First-principles data

DFT (PBE) predicts that the (100) surface of VTiGe2 in Immm (7.1 Å film) has a density of states within about 0.2 eV of the Fermi level of 1.072 states/eV per atom.

DFT (PBE) predicts that CoRhAl2 in P4/mmm has a density of states within about 0.2 eV of the Fermi level of 0.332 states/eV per atom, a mean Fermi velocity of 3.755 10⁵ m/s, a spin polarisation near the Fermi level of 33.28 % and a largest spin moment on one atom of 0.327 μB.

DFT-LDA gives a film with its surfaces parallel to the (0001) planes of copper (Cu) (thickness ~14 Å, Co replacing the outermost Cu atoms) a density of states within about 0.2 eV of the Fermi level of 0.778 states/eV per atom, a spin polarisation near the Fermi level of -58.73 % and a largest spin moment on one atom of 1.598 μB.

PW91 gives a C49-titanium disilicide(001) slab (slab thickness = 5.3 Å) a density of states within about 0.2 eV of the Fermi level of 0.501 states/eV per atom.

DFT (PBEsol) predicts that the (001) surface of Pt2Mo-type VNi2 in Immm (15.0 Å film) has a density of states within about 0.2 eV of the Fermi level of 1.091 states/eV per atom.

DFT (PBEsol) gives a (110)-oriented surface of vacancy-ordered double perovskite cesium hexachlorotungstate(IV) (slab thickness = 14.3 Å) a density of states within about 0.2 eV of the Fermi level of 1.421 states/eV per atom.

rev-vdW-DF2 predicts that a two-dimensional (2D) nanosheet of SnZrTe₄ in P2/m (2 layers thick) has a density of states within about 0.2 eV of the Fermi level of 0.387 states/eV per atom.

rev-vdW-DF2 predicts that a film with its surfaces parallel to the (100) planes of Cu₂ThGe₂ (~8 Å thick, indexed on the ordered crystal's axes, outermost Cu replaced by Au) (remark: doubtful) has a density of states within about 0.2 eV of the Fermi level of 0.528 states/eV per atom.

DFT (PBEsol) gives a hcp zinc(0001) slab (slab thickness = 16.2 Å) a density of states within about 0.2 eV of the Fermi level of 0.203 states/eV per atom.

DFT (PBEsol) gives the (010) surface of FeB4 in Pnnm (7.9 Å film) a density of states within about 0.2 eV of the Fermi level of 0.324 states/eV per atom, a spin polarisation near the Fermi level of -16.36 % and a largest spin moment on one atom of 0.472 μB.

DFT (PBE) gives ZnCo₂Ge in Fm3̄m a density of states within about 0.2 eV of the Fermi level of 0.654 states/eV per atom and a mean Fermi velocity of 2.564 10⁵ m/s.

DFT-LDA gives MoVN₂ in P3̄m1 a density of states within about 0.2 eV of the Fermi level of 0.477 states/eV per atom and a mean Fermi velocity of 4.921 10⁵ m/s.

r2SCAN meta-GGA predicts that ordered W₀.₅Mo₀.₅N in Imm2 has a density of states within about 0.2 eV of the Fermi level of 0.516 states/eV per atom and a mean Fermi velocity of 5.951 10⁵ m/s.

DFT (PBE) gives a L10 GaMn(110) slab (slab thickness = 11.5 Å) a density of states within about 0.2 eV of the Fermi level of 0.658 states/eV per atom and a largest spin moment on one atom of 3.141 μB.

DFT (PBE) gives an Al₂Cu₃(001) slab in C2/m (slab thickness = 8.5 Å) a density of states within about 0.2 eV of the Fermi level of 0.343 states/eV per atom.

r2SCAN meta-GGA predicts that a film with its surfaces parallel to the (001) planes of nickel monosilicide (NiSi) (thickness ~11 Å, Pd replacing the outermost Ni atoms) has a density of states within about 0.2 eV of the Fermi level of 0.297 states/eV per atom.

r2SCAN meta-GGA gives the (0001) surface of EuCd2As2 in P-3m1 (7.1 Å film) (remark: doubtful) a density of states within about 0.2 eV of the Fermi level of 0.112 states/eV per atom and a spin polarisation near the Fermi level of 83.04 %.

r2SCAN meta-GGA predicts that a (110) film of LuAuSn (about 7 Å thick, with Hg for the outermost Au) has a density of states within about 0.2 eV of the Fermi level of 0.503 states/eV per atom.

PBE+rVV10L predicts that an Al₂NiPt(100) slab in Pmn2₁ (slab thickness = 6.2 Å) has a density of states within about 0.2 eV of the Fermi level of 0.463 states/eV per atom.

DFT (PBE) predicts that a hexagonal close-packed lead(0001) slab (slab thickness = 11.9 Å) has a density of states within about 0.2 eV of the Fermi level of 0.546 states/eV per atom.

DFT (PBEsol) gives a NbWSi₄(001) slab in I4₁/amd (slab thickness = 4.0 Å) a density of states within about 0.2 eV of the Fermi level of 1.052 states/eV per atom.

PBE+D3(BJ) predicts that a two-dimensional (2D) nanosheet of SnHfS₂Se₂ in C2/m (2 layers thick) has a density of states within about 0.2 eV of the Fermi level of 0.159 states/eV per atom.

DFT (PBEsol) predicts that the (001) surface of ZrTi2N3 in Immm (9.3 Å film) has a density of states within about 0.2 eV of the Fermi level of 0.360 states/eV per atom.

DFT (PBE) gives a two-dimensional (2D) nanosheet of HfSTe in P3m1 (4 layers thick) a density of states within about 0.2 eV of the Fermi level of 0.213 states/eV per atom.

DFT (PBEsol) predicts that the (001) surface of Ag in Fm-3m (16.0 Å film) has a density of states within about 0.2 eV of the Fermi level of 0.253 states/eV per atom.

r²SCAN+D3(BJ)-ATM+SOC predicts that the (001) surface of Pt2GeSi in P21 (16.3 Å film) has a density of states within about 0.2 eV of the Fermi level of 0.272 states/eV per atom.

DFT (PBEsol) predicts that the (010) surface of ZrTiSi2 in P21/m (7.4 Å film) has a density of states within about 0.2 eV of the Fermi level of 0.599 states/eV per atom.

PBE+D4 gives the (11-20) surface of Ag2F in P-3m1 (4.3 Å film) a density of states within about 0.2 eV of the Fermi level of 0.247 states/eV per atom.

rev-vdW-DF2 gives a two-dimensional (2D) nanosheet of SnTiSe₂Te₂ in Pm (1-layer slab) a density of states within about 0.2 eV of the Fermi level of 0.419 states/eV per atom.

DFT (PBEsol) predicts that Ni₂BaAs₂ in C2/m has a density of states within about 0.2 eV of the Fermi level of 0.696 states/eV per atom.

DFT (PBEsol) gives a Zr₂HfCN₂(010) slab in Imm2 (slab thickness = 9.1 Å) a density of states within about 0.2 eV of the Fermi level of 0.220 states/eV per atom.

DFT (PBE) predicts that a SnAg₃(100) slab in Pmmn (slab thickness = 4.8 Å) has a density of states within about 0.2 eV of the Fermi level of 0.467 states/eV per atom.